With r2SCAN+rVV10, we obtain for CsLi₂As in Pmmn a nearest neighbours (Li–As) of 2.60 Å and a nearest neighbours (Cs–Li) of 3.51 Å. Calculations on Hg2(HF2)F3 in Cmcm with r2SCAN yield a nearest neighbours (H–F) of 1.14 Å and a nearest neighbours (Hg–F) of 2.18 Å. With r2SCAN, we obtain for LaMg₂CrH₈ in P3̄m1 a nearest neighbours (Cr–H) of 1.67 Å, a nearest neighbours (Mg–H) of 1.99 Å and a nearest neighbours (La–H) of 2.51 Å. Calculations on Sc6SiAs2Se3 in C2/m with r2SCAN yield a nearest neighbours (Sc–Si) of 2.65 Å, a nearest neighbours (Sc–As) of 2.69 Å and a nearest neighbours (Sc–Se) of 2.78 Å. With r2SCAN, we obtain for BaNdZn₃GaO₇ in P6₃mc a nearest neighbours (Ga–O) of 1.84 Å, a nearest neighbours (Zn–O) of 1.92 Å, a nearest neighbours (Nd–O) of 2.35 Å and a nearest neighbours (Ba–O) of 2.75 Å. With r2SCAN, we obtain for Sr₂IrPt₃Ga₄ in P4̄m2 a nearest neighbours (Ir–Ga) of 2.52 Å, a nearest neighbours (Pt–Ga) of 2.52 Å and a nearest neighbours (Sr–Ga) of 3.30 Å. Calculations on Rb₂Tb₂ZrS₆ in C2/m with r2SCAN+rVV10 yield a nearest neighbours (Zr–S) of 2.59 Å, a nearest neighbours (Tb–S) of 2.74 Å and a nearest neighbours (Rb–S) of 3.29 Å. Calculations on MgPd₂Zn₁₀ in Fmmm with r2SCAN yield a nearest neighbours (Zn–Zn) of 2.54 Å, a nearest neighbours (Pd–Zn) of 2.56 Å and a nearest neighbours (Mg–Zn) of 2.98 Å. Calculations on Pd₈Sn₂As in P4/mmm with r2SCAN yield a nearest neighbours (Pd–As) of 2.51 Å, a nearest neighbours (Pd–Sn) of 2.82 Å and a nearest neighbours (Pd–Pd) of 2.83 Å. With r2SCAN, we obtain for Y₂PdSn₄ in Amm2 a nearest neighbours (Pd–Sn) of 2.56 Å, a nearest neighbours (Sn–Sn) of 2.86 Å and a nearest neighbours (Y–Sn) of 3.19 Å. With r2SCAN, we obtain for RaHg₅ in P6/mmm a nearest neighbours (Hg–Hg) of 3.09 Å and a nearest neighbours (Ra–Hg) of 3.60 Å. Calculations on Ga3ThBr7 in Cm with r2SCAN+rVV10 yield a nearest neighbours (Ga–Br) of 2.73 Å and a nearest neighbours (Th–Br) of 2.88 Å. Calculations on RbBiCr₄O₁₄ in P2₁/c with r2SCAN yield a nearest neighbours (Cr–O) of 1.57 Å, a nearest neighbours (Bi–O) of 2.35 Å and a nearest neighbours (Rb–O) of 3.01 Å. Calculations on C14H9F3N4O in P-1 with r2SCAN+rVV10 yield a nearest neighbours (C–C) of 1.36 Å. Calculations on Cs2Rb3SrBr6 in C2/m with r2SCAN+rVV10 yield a nearest neighbours (Sr–Br) of 3.11 Å, a nearest neighbours (Rb–Br) of 3.46 Å and a nearest neighbours (Cs–Br) of 3.61 Å. With r2SCAN, we obtain for TaCoNi₆ in P4/mmm a nearest neighbours (Ni–Ni) of 2.48 Å, a nearest neighbours (Co–Ni) of 2.49 Å and a nearest neighbours (Ta–Ni) of 2.53 Å.